Simulation summary

Li2Pb2US6 (C2/m); r2SCAN+rVV10; calculated Eg^dir: 1.04 eV; calculated band gap including spin-orbit coupling: 0.85 eV